1. Ta$_{3}$B$_{4}$ (Immm): optB88-vdW density of states N(E) averaged over approximately E$_{F}$ ± 0.2 eV 0.266 states/eV per atom
2. Cd$_{4}$SSe$_{2}$Te (P4/mmm): OFR2 density of states N(E) averaged over approximately E$_{F}$ ± 0.2 eV 0.139 states/eV per atom
3. V$_{3}$Co$_{2}$Pt (P4/mmm): rSCAN density of states N(E) averaged over approximately E$_{F}$ ± 0.2 eV 1.062 states/eV per atom
4. tetragonal U$_{3}$Si: r²SCAN+rVV10 density of states N(E) averaged over approximately E$_{F}$ ± 0.2 eV 1.813 states/eV per atom
5. rammelsbergite (NiAs2) (Pnnm), +1.5% biaxial strain in the (001) plane: DFT-PBEsol density of states N(E) averaged over approximately E$_{F}$ ± 0.2 eV 0.414 states/eV per atom, E$_{strain}$ 4.238 meV/atom, average in-plane stress (tensile positive) 2.922 GPa
6. Ga (Pa-3): DFT (r2SCAN) (remark: doubtful) density of states N(E) averaged over approximately E$_{F}$ ± 0.2 eV 0.391 states/eV per atom
7. NiCo$_{2}$ (Fd$\bar{3}$m), fixed RhCo$_{2}$ cell: PBEsol+SOC density of states N(E) averaged over approximately E$_{F}$ ± 0.2 eV 1.477 states/eV per atom, largest local magnetic moment (spin contribution) 1.750 Bohr magnetons, maximum on-site orbital magnetic moment (absolute value) 0.072 Bohr magnetons
8. rock-salt HfN (Fm-3m), -1.2% uniaxial strain along [111]: TASK density of states N(E) averaged over approximately E$_{F}$ ± 0.2 eV 0.280 states/eV per atom, average Fermi velocity 11.56 10⁵ m/s
9. TiNi$_{4}$Al$_{5}$ (P4/mmm), ε$_{biax}$ = +2% in the (001) plane, all other strains zero: TPSS density of states N(E) averaged over approximately E$_{F}$ ± 0.2 eV 0.512 states/eV per atom, E$_{strain}$ 9.719 meV/atom, average in-plane stress (tensile positive) 6.296 GPa
10. SnGe$_{2}$C$_{2}$ (Imm2): DFT-PBEsol density of states N(E) averaged over approximately E$_{F}$ ± 0.2 eV 0.233 states/eV per atom
11. IrSnTe$_{4}$ (P2/m): r²SCAN+D3(BJ) density of states N(E) averaged over approximately E$_{F}$ ± 0.2 eV 0.340 states/eV per atom, polycrystalline shear modulus in the Voigt-Reuss-Hill approximation 28.30 GPa, polycrystalline Young's modulus (Hill) 71.90 GPa, isotropic Poisson ratio (VRH) 0.271, longitudinal wave speed c$_{L}$ in a polycrystal 3.279 km s⁻¹, v$_{t}$ (polycrystal) 1.839 km s⁻¹
12. MnCo3Pd (Imm2): r²SCAN-L density of states N(E) averaged over approximately E$_{F}$ ± 0.2 eV 1.274 states/eV per atom, spin polarization near the Fermi level -5.27 %, largest local magnetic moment (spin contribution) 2.495 Bohr magnetons
13. Mo$_{4}$Co$_{3}$Ir (Pmm2): DFT-PBEsol density of states N(E) averaged over approximately E$_{F}$ ± 0.2 eV 0.921 states/eV per atom
14. Hf$_{3}$InP (Cmcm): DFT-PBEsol density of states N(E) averaged over approximately E$_{F}$ ± 0.2 eV 0.681 states/eV per atom
15. Ti$_{2}$Ni$_{4}$ZnAl (P$\bar{3}$m1): hybrid DFT (HSE06) density of states N(E) averaged over approximately E$_{F}$ ± 0.2 eV 0.630 states/eV per atom
16. Ti$_{4}$Si$_{3}$Ge (P2/m), +1.5% [100] uniaxial strain: DFT-PBEsol density of states N(E) averaged over approximately E$_{F}$ ± 0.2 eV 0.534 states/eV per atom, E$_{strain}$ 1.267 meV/atom, uniaxial tensile stress (negative in compression) 1.672 GPa
17. Mg$_{2}$Ta$_{2}$Sc (I4/mmm): optPBE-vdW density of states N(E) averaged over approximately E$_{F}$ ± 0.2 eV 0.751 states/eV per atom
18. IrMn$_{7}$ (Fm$\bar{3}$m), +1% [001] uniaxial strain: MVS (remark: doubtful: the cells may be in different spin or electronic states, so their differences needn't come from the stated change) density of states N(E) averaged over approximately E$_{F}$ ± 0.2 eV 1.384 states/eV per atom, spin polarization near the Fermi level 16.23 %, largest local magnetic moment (spin contribution) 2.015 Bohr magnetons
19. SnCd$_{3}$Se$_{4}$ (I4/mmm), fixed SnGe$_{3}$Se$_{4}$ cell: DFT (r2SCAN) density of states N(E) averaged over approximately E$_{F}$ ± 0.2 eV 0.134 states/eV per atom
20. Sc3Sn (Pm-3m), on the lattice of Ti3Sn: DFT (r2SCAN) density of states N(E) averaged over approximately E$_{F}$ ± 0.2 eV 1.499 states/eV per atom, average Fermi velocity 2.257 10⁵ m/s, polycrystalline shear modulus in the Voigt-Reuss-Hill approximation 52.09 GPa, polycrystalline Young's modulus (Hill) 140.4 GPa, elastic stiffness coefficient c$_{11}$ 185.9 GPa, elastic stiffness coefficient c$_{12}$ 137.0 GPa
21. SrRuSn$_{3}$ (I4mm): DFT (r2SCAN) density of states N(E) averaged over approximately E$_{F}$ ± 0.2 eV 0.688 states/eV per atom
22. LiOsSb$_{2}$O$_{6}$ (R3), fixed LiOsBi$_{2}$O$_{6}$ cell: DFT-PBEsol density of states N(E) averaged over approximately E$_{F}$ ± 0.2 eV 0.544 states/eV per atom
23. TiAg (R-3m): DFT-PBEsol density of states N(E) averaged over approximately E$_{F}$ ± 0.2 eV 1.297 states/eV per atom, average Fermi velocity 3.222 10⁵ m/s, energy relative to the P4/mmm phase 69.23 meV/atom
24. YCu$_{2}$Sn$_{2}$ (P4/nmm), (001)-plane biaxial strain: +2%: HSE12s (remark: doubtful) density of states N(E) averaged over approximately E$_{F}$ ± 0.2 eV 0.256 states/eV per atom, E$_{strain}$ 5.998 meV/atom
25. AlB2-type ZrB2 (P6/mmm), +2% uniaxial strain along [0001], other dimensions held: DFT (LDA) density of states N(E) averaged over approximately E$_{F}$ ± 0.2 eV 0.103 states/eV per atom, E$_{strain}$ 5.225 meV/atom, uniaxial tensile stress (negative in compression) 8.987 GPa
26. La$_{2}$GaTe (Cmcm): hybrid DFT (HSE06) density of states N(E) averaged over approximately E$_{F}$ ± 0.2 eV 0.511 states/eV per atom, polycrystalline shear modulus in the Voigt-Reuss-Hill approximation 32.53 GPa, polycrystalline Young's modulus (Hill) 81.87 GPa, isotropic Poisson ratio (VRH) 0.258, longitudinal wave speed c$_{L}$ in a polycrystal 3.983 km s⁻¹, v$_{t}$ (polycrystal) 2.273 km s⁻¹
27. AgIn$_{8}$ (I4/mmm), P = 2 GPa: DFT-PBEsol density of states N(E) averaged over approximately E$_{F}$ ± 0.2 eV 0.421 states/eV per atom
28. Pd5In (Cmmm), +1.2% shear strain between [010] and [100]: DFT (r2SCAN) density of states N(E) averaged over approximately E$_{F}$ ± 0.2 eV 0.844 states/eV per atom, E$_{strain}$ 0.566 meV/atom, τ$_{shear}$ 0.960 GPa
29. CoGe$_{2}$ (C2/m), (001)-plane biaxial strain: +1%: BEEF-vdW density of states N(E) averaged over approximately E$_{F}$ ± 0.2 eV 0.516 states/eV per atom
30. Sc$_{4}$ZrNi$_{5}$ (P4/mmm), applied [001]–[100] shear of +1.5%: MS-B86bl density of states N(E) averaged over approximately E$_{F}$ ± 0.2 eV 0.773 states/eV per atom
31. Ti$_{3}$MoN$_{4}$ (R$\bar{3}$m), (0001)-plane biaxial strain: +3%: rSCAN density of states N(E) averaged over approximately E$_{F}$ ± 0.2 eV 0.494 states/eV per atom
32. γ-Nb$_{4}$N$_{3}$ (I4/mmm), uniaxial ε_[110] = +1.5%, ε$_{⊥}$ = 0: optPBE-vdW density of states N(E) averaged over approximately E$_{F}$ ± 0.2 eV 0.413 states/eV per atom